Simulation summary

Q: What does r2SCAN give for a Ga atom (bonded to 4 O; 3.32 Å from the defect) at interstitial H (charge -1; as H on metal; nearest metals Ga at 1.6 Å, Ga at 3.3 Å, Zn at 3.5 Å, Zn at 3.5 Å and Ga at 3.6 Å) in amorphous InGaZnO4 of low density (4.75 g/cm³) (remark: such values missed their lab check; a learned potential made the glass; usually not the lowest form at this charge; includes a lasting rearrangement of the glass)?
A: The ⁷¹Ga QCC (C_Q) is 15.0 MHz and the η_Q is 0.80.